At the r²SCAN+rVV10 level, Mn3NaS6 in No. 164 shows a volume of 17.9 Å³/atom.